{"formula": "Sn2Pb3Si3", "sg": "R3m, No. 160", "case": "under biaxial strain of +2% in the (0001) plane", "xc": "PBE", "strain perpendicular to the (0001) plane [%]": -1.005}